Simulation summary

crystal	symmetry	case	theory	mean radial shift ⟨Δr⟩ of the defect's first neighbours (negative if inward) [angstrom]	greatest distance moved by any host atom [angstrom]
Mo₂S₂SeTe	P3m1, trigonal	neutral sulfur vacancy (site 1 of 2), 24-site supercell	rev-vdW-DF2	-0.015	0.072
t-BaF₄Sn	-	neutral tin vacancy, 24-site supercell	r2SCAN+D3(BJ)	0.132	2.194
ordered Zr₀.₅Ti₀.₅H	P4̄m2, tetragonal	neutral zirconium vacancy, 32-site supercell	GGA-PBE	-0.135	0.146
C₆Si₅Sn	P3m1, trigonal	neutral silicon vacancy (site 3 of 5), 48-site supercell	GGA-PBEsol	0.251	0.290